Computed values

Hf2CuGe (P21/m), (010) surface, 3.7 Å film by r2SCAN meta-GGA => surface energy 2.09 J/m²
TiIrZn₂ (P2₁/m), (0 1 0) surface, 8.5 Å slab by r2SCAN meta-GGA => surface energy 1.76 J/m²
TaWMo₂ (Immm), (0 1 0) surface, 6.7 Å slab by EAM (force field) => surface energy 2.28 J/m²
V₂WSi₂ (P4/mbm), (1 0 0) surface, 19.3 Å slab by r²SCAN+SOC (remark: doubtful: it includes the strain energy of another functional's geometry) => surface energy 2.51 J/m²
TiSnS₄ (P2₁/c), (0 0 1) surface, 12.2 Å slab by r2SCAN meta-GGA => surface energy -0.23 J/m²
Fe₈Al₂Si (C2/m), (0 0 1) surface, 15.8 Å slab by SevenNet-0 (machine-learned potential) => surface energy 2.18 J/m²
HfTiMoNi (P4mm), (1 1 0) surface, 9.0 Å slab by optPBE-vdW (remark: doubtful: it includes the strain energy of another functional's geometry) => surface energy 2.14 J/m²
Ca5Pd2 (C2/c), (001) surface, 11.3 Å film by PET-OMAD-S (machine-learned potential) => surface energy 0.70 J/m²